{"formula": "calcium zirconate (CaZrO₃)", "sg": "R3̄, rhombohedral", "xc": "DFT-LDA", "remark": "doubtful", "hole effective mass m_h* harmonically averaged over directions [m₀]": 2.487}
{"formula": "Sr₂SbSnP", "sg": "P2₁/m, monoclinic", "xc": "OFR2", "remark": "doubtful", "hole effective mass m_h* harmonically averaged over directions [m₀]": 2.397}
{"formula": "CdI2-type SiS2", "sg": "P-3m1", "case": "sheet, 1 layer", "xc": "HSE06+D3", "remark": "doubtful: two programs disagree under rVV10", "hole effective mass m_h* harmonically averaged over directions [m₀]": 0.311}
{"formula": "AgNCO", "sg": "P21/m", "xc": "GAM", "hole effective mass m_h* harmonically averaged over directions [m₀]": 1.640}
{"formula": "Sn2Pt2SSe7", "sg": "Cm", "case": "sheet, 1 layer", "xc": "rVV10", "hole effective mass m_h* harmonically averaged over directions [m₀]": 0.458}
{"formula": "rubidium indium diselenide (RbInSe₂)", "sg": "C2/m, monoclinic", "xc": "AK13", "remark": "doubtful", "hole effective mass m_h* harmonically averaged over directions [m₀]": 0.824}
{"formula": "Al₂Ga₄SeS₅", "sg": "Cm, monoclinic", "xc": "DFT-LDA", "hole effective mass m_h* harmonically averaged over directions [m₀]": 0.501}
{"formula": "niobium oxide dibromide (NbOBr₂)", "sg": "P1̄, triclinic", "case": "sheet, 2 layers", "xc": "DFT-LDA", "remark": "doubtful", "hole effective mass m_h* harmonically averaged over directions [m₀]": 6.512}